First-principles data

1. Al11 Cu1 in C2/m: PBEsol calculated energy gap 0.00 eV
2. Ag1 Na2 P1 in Cmcm: HSE06 calculated largest E<sub>g</sub> near the Fermi energy 1.260 eV, calculated ε(lowest unoccupied) − ε(highest occupied) 1.260 eV
3. Au1 Fe1 Zn1 in P4/nmm, (110) slab, 8.3 Å film: PBEsol surface formation energy 1.49 J/m²
4. Ga5 Mn2 in P4/mbm, (100) slab, 4.3 Å film: r2SCAN mean nearest-neighbour (NN) spacing 2.543 Å, geometric slab thickness excluding atomic radii 4.264 Å, minimum interatomic distance 2.527 Å
5. Al1 Au2 Ti1 in P4/mmm, (110) slab, 6.5 Å film: r2SCAN highest spin magnetic moment among all atomic sites 1.083 Bohr magnetons
6. Ir3 Ru1 Sc4 in I4/mmm, neutral Ru vacancy defect, 32-atom cell: r2SCAN+D3(BJ)-ATM+SOC density of states within about 0.4 eV of the Fermi energy 0.315 states/eV per atom
7. CrSnO2 in P63/mmc: PBEsol spin polarisation near the Fermi level 45.83 %, highest spin magnetic moment among all atomic sites 2.550 Bohr magnetons
8. Al1 Co1 Ti1 in I4mm, Nb incorporated on the Ti sublattice, 1 in 9: LDA density of states within about 0.4 eV of the Fermi energy 0.954 states/eV per atom
9. Ge2 O12 Si1 Zn6 in P1: HSE06 electron effective mass m* 0.35 m₀
10. Al3AsSb2 in Pm, Zn substituting for Al (site 4 of 6), 1 in 12: r2SCAN substitution energy 0.85 eV
11. Pt2Au in I4/mmm, (100) surface, 7.0 Å film: PET-MAD-S 1.6 (machine-learned potential) surface formation energy 1.71 J/m²
12. Ga2 O9 Sr3 Ta1 in P-3m1, Ge incorporated on the Ga sublattice, 1 in 4: r2SCAN density of states within about 0.4 eV of the Fermi energy 0.329 states/eV per atom